Simulation summary

diamond (carbon), Be$_{\mathrm{C}}$, charge +1, 3 unpaired electrons, no free-carrier scattering; r²SCAN + T-matrix and Boltzmann transport (remark: this method missed its lab check on dopants that give free carriers; leaves out scattering by the defect's spin or reorientation); concentration of defects at which the phonon thermal conductivity at room temperature falls by 10% 2.8e+18 per cm³; concentration of defects at which the phonon thermal conductivity at room temperature falls by 50% 4.5e+19 per cm³
ZnInGaO4 in R3m, Co on In's site, ordered model, charge +1, 1 unpaired electron, no free-carrier scattering, averaged over directions; HSE06 (partly with r²SCAN force constants) + T-matrix and Boltzmann transport (remark: the same calculation in r2SCAN missed its lab check on dopants that give free carriers; the defect's scattering is probably a little low; leaves out scattering by the defect's spin or reorientation; the change in the bonds probably reaches beyond the atoms calculated; the real, disordered material conducts heat much less well); concentration of defects at which the phonon thermal conductivity at room temperature falls by 10% 8.4e+19 per cm³